First-principles data

[transition-state theory on RPBE with r2SCAN+rVV10's prefactor] a single Ti adatom at an A step (with a square microfacet) of Ir(111) (remark: the same calculation in r2SCAN+rVV10 missed its lab check on barriers): rate constant k(25 °C) per path for hops along the step's lower edge = 10 s⁻¹, rate constant k(100 °C) per path for hops along the step's lower edge = 2200 s⁻¹, rate constant k(250 °C) per path for hops along the step's lower edge = 1e+06 s⁻¹, rate constant k(400 °C) per path for hops along the step's lower edge = 3.1e+07 s⁻¹
[transition-state theory on PBEsol with r2SCAN+rVV10's prefactor] a single Zn adatom at an A step (with a square microfacet) of Al(111) (remark: the same calculation in r2SCAN+rVV10 missed its lab check on barriers): rate constant k(25 °C) per path for hops along the step's lower edge = 8.4e+06 s⁻¹, rate constant k(100 °C) per path for hops along the step's lower edge = 1.2e+08 s⁻¹, rate constant k(250 °C) per path for hops along the step's lower edge = 2.3e+09 s⁻¹, rate constant k(400 °C) per path for hops along the step's lower edge = 1.2e+10 s⁻¹
[transition-state theory on RPBE with PBEsol's prefactor] one adsorbed antimony atom at a step with a triangular microfacet (B type) on the (111) surface of palladium (remark: the same calculation in r2SCAN+rVV10 missed its lab check on barriers; the slab's magnetism may be an artefact): rate constant k(25 °C) per path for hops along the step's lower edge = 4100 s⁻¹, rate constant k(100 °C) per path for hops along the step's lower edge = 230000 s⁻¹, rate constant k(250 °C) per path for hops along the step's lower edge = 2.2e+07 s⁻¹, rate constant k(400 °C) per path for hops along the step's lower edge = 2.8e+08 s⁻¹
[transition-state theory on r2SCAN+rVV10 with PBEsol's prefactor] a single Zn adatom at a close-packed step of V(110) (remark: this method missed its lab check on barriers; only a scale, as the barrier is under 3 kT): rate constant k(400 °C) per path for hops along the step's lower edge = 1.2e+11 s⁻¹
[transition-state theory on RPBE with r2SCAN+rVV10's prefactor] Pd monomer at an A step (square microfacet) on Cu(111) (remark: the same calculation in r2SCAN+rVV10 missed its lab check on barriers): rate constant k(25 °C) per path for hops along the step's lower edge = 5.4e+06 s⁻¹, rate constant k(100 °C) per path for hops along the step's lower edge = 7.7e+07 s⁻¹, rate constant k(250 °C) per path for hops along the step's lower edge = 1.6e+09 s⁻¹, rate constant k(400 °C) per path for hops along the step's lower edge = 8.7e+09 s⁻¹
[transition-state theory on RPBE] Pt monomer at an A step (square microfacet) on Zn(0001) (remark: the same calculation in r2SCAN+rVV10 missed its lab check on barriers; the adatom is metastable, as it's lower once it enters or rearranges the surface; probably depends on the cell's size; the prefactor is assumed, and may be tenfold off; only a scale, as the barrier is under 3 kT): rate constant k(250 °C) per path for hops along the step's lower edge = 1e+12 s⁻¹, rate constant k(400 °C) per path for hops along the step's lower edge = 2.2e+12 s⁻¹
[transition-state theory on RPBE with PBEsol's prefactor] one adsorbed indium atom at a step with a triangular microfacet (B type) on the (0001) surface of ruthenium (remark: the same calculation in r2SCAN+rVV10 missed its lab check on barriers): rate constant k(25 °C) per path for hops along the step's lower edge = 1.6e+08 s⁻¹, rate constant k(100 °C) per path for hops along the step's lower edge = 1e+09 s⁻¹, rate constant k(250 °C) per path for hops along the step's lower edge = 8.5e+09 s⁻¹, rate constant k(400 °C) per path for hops along the step's lower edge = 2.8e+10 s⁻¹
[transition-state theory on r2SCAN+rVV10 with PBEsol's prefactor] Zn monomer at an A step (square microfacet) on Rh(111) (remark: this method missed its lab check on barriers; the slab's magnetism may be an artefact): rate constant k(25 °C) per path for hops along the step's lower edge = 42000 s⁻¹, rate constant k(100 °C) per path for hops along the step's lower edge = 1.7e+06 s⁻¹, rate constant k(250 °C) per path for hops along the step's lower edge = 1.2e+08 s⁻¹, rate constant k(400 °C) per path for hops along the step's lower edge = 1.2e+09 s⁻¹
[transition-state theory on r2SCAN+rVV10] Fe monomer at a close-packed step on Ag(100) (remark: this method missed its lab check on barriers; the adatom is metastable, as it's lower once it enters or rearranges the surface): rate constant k(25 °C) per path for hops along the step's lower edge = 1.5e+06 s⁻¹, rate constant k(100 °C) per path for hops along the step's lower edge = 2.8e+07 s⁻¹, rate constant k(250 °C) per path for hops along the step's lower edge = 7.9e+08 s⁻¹, rate constant k(400 °C) per path for hops along the step's lower edge = 5e+09 s⁻¹
[transition-state theory on RPBE with r2SCAN+rVV10's prefactor] Mo monomer at a close-packed step on Au(100) (remark: the same calculation in r2SCAN+rVV10 missed its lab check on barriers; the adatom is metastable, as it's lower once it enters or rearranges the surface): rate constant k(25 °C) per path for hops along the step's lower edge = 130000 s⁻¹, rate constant k(100 °C) per path for hops along the step's lower edge = 4e+06 s⁻¹, rate constant k(250 °C) per path for hops along the step's lower edge = 2e+08 s⁻¹, rate constant k(400 °C) per path for hops along the step's lower edge = 1.8e+09 s⁻¹
[transition-state theory on PBEsol] one adsorbed nickel atom at a step with a triangular microfacet (B type) on the (0001) surface of zirconium (remark: the same calculation in r2SCAN+rVV10 missed its lab check on barriers; the adatom is metastable, as it's lower once it enters or rearranges the surface; only a scale, as the barrier is under 3 kT): rate constant k(100 °C) per path for hops along the step's lower edge = 1.7e+11 s⁻¹, rate constant k(250 °C) per path for hops along the step's lower edge = 3.5e+11 s⁻¹, rate constant k(400 °C) per path for hops along the step's lower edge = 5.1e+11 s⁻¹
[transition-state theory on RPBE] single In adatom at a close-packed step of fcc Co(100) (remark: the same calculation in r2SCAN+rVV10 missed its lab check on barriers): rate constant k(25 °C) per path for hops along the step's lower edge = 8e+09 s⁻¹, rate constant k(100 °C) per path for hops along the step's lower edge = 2.3e+10 s⁻¹